At the rev-vdW-DF2 level, a freestanding sheet of ZrPtSe₃Te in Cm (1-layer) (remark: doubtful: the k-mesh, or the interpolation on it, may be too coarse) shows a density of electronic states g(E) within roughly 0.2 eV on either side of the Fermi level of 0.250 states/eV per atom.

According to PBE, the (010) face of TiSi (titanium monosilicide) in Cmmm (6.2 Å thick) has a density of electronic states g(E) within roughly 0.2 eV on either side of the Fermi level of 0.732 states/eV per atom.

At the LDA level, IrPtGeSi in P21/m shows a density of electronic states g(E) within roughly 0.2 eV on either side of the Fermi level of 0.157 states/eV per atom.

At the PBEsol level, V₂STe₂ in P-6m2 shows a density of electronic states g(E) within roughly 0.2 eV on either side of the Fermi level of 0.480 states/eV per atom, a spin polarisation near the Fermi level of -51.00 % and a max. atomic spin moment ms of 1.040 μB.

At the r²SCAN level, the (10-11) face of Cu₄Al intermetallic in R-3m (4.5 Å thick) shows a density of electronic states g(E) within roughly 0.2 eV on either side of the Fermi level of 0.310 states/eV per atom.

At the PBE level, the (111) surface of AuCu3-type YSn3 in Pm-3m (10.7 Å film) (remark: doubtful) shows a density of electronic states g(E) within roughly 0.2 eV on either side of the Fermi level of 0.471 states/eV per atom.

At the PBEsol level, rhombohedral bismuth (10-11) (7.4 Å thick) shows a density of electronic states g(E) within roughly 0.2 eV on either side of the Fermi level of 0.151 states/eV per atom.

At the PBEsol level, a slab cut parallel to the (110) plane of LaSe (lanthanum monoselenide) (with a thickness of about 8 Å) shows a density of electronic states g(E) within roughly 0.2 eV on either side of the Fermi level of 0.637 states/eV per atom.

At the PBE level, ordered Hf₀.₂₅Ti₀.₇₅ in Pmmm shows a density of electronic states g(E) within roughly 0.2 eV on either side of the Fermi level of 1.680 states/eV per atom.

At the r²SCAN level, the (11-20) face of titanium niobium aluminum carbide TiNbAlC in P6₃mc (7.7 Å thick) shows a density of electronic states g(E) within roughly 0.2 eV on either side of the Fermi level of 0.565 states/eV per atom.

At the PBE level, Ti₂SnN₃Br (110) in P4/mmm (10.8 Å thick) shows a density of electronic states g(E) within roughly 0.2 eV on either side of the Fermi level of 0.403 states/eV per atom.

According to PBE, IrPt intermetallic in C2/m has a density of electronic states g(E) within roughly 0.2 eV on either side of the Fermi level of 1.306 states/eV per atom and an average Fermi velocity of 3.838 10⁵ m/s.

At the PBE level, the (100) face of titanium niobium oxide TiNbO₄ in P-42₁m (7.2 Å thick) (remark: doubtful) shows a density of electronic states g(E) within roughly 0.2 eV on either side of the Fermi level of 0.255 states/eV per atom.

According to PBE, PdCoO₂ delafossite (10-10) (6.6 Å thick) has a density of electronic states g(E) within roughly 0.2 eV on either side of the Fermi level of 0.660 states/eV per atom.

According to PBE+SOC, a freestanding sheet of TiTe₂ (titanium ditelluride) in R3m (1-layer) has a density of electronic states g(E) within roughly 0.2 eV on either side of the Fermi level of 0.372 states/eV per atom.

According to PBE+D3(BJ), a sheet of Hf2P3I3 in Pm (1 layer) has a density of electronic states g(E) within roughly 0.2 eV on either side of the Fermi level of 0.242 states/eV per atom.